Calculated properties

| compound | system | theory | remark | result |
|---|---|---|---|---|
| otherwise H-covered AlN(0001) | reaction H2(g) + C2H5* → H* + C2H6(g) (exchange with a surface group; the molecule's H atom bonds to the surface group's C atom, and the rest of the molecule stays on the surface) at a surface Al atom, H on three top atoms in four, a neighbouring Al bears H, 1.00 nm² cell | HSE06-D3(BJ)//r²SCAN+rVV10 | not checked against measurements | reaction energy ΔE, separated reactants → separated products 0.33 eV; energy of the separated products relative to the separated reactants, at the best site found 0.17 eV |
| interstitial hydrogen in amorphous SnO2 | per-site values, averaged | HSE06 (relaxed in HSE06) | a learned potential made the glass; not checked against measurements; only 6 of 18 sites gave a value; in r2SCAN it would probably ionise first at some sites | ΔE‡ of the lowest-barrier H hop among metals, defect charge -1 0.81 eV |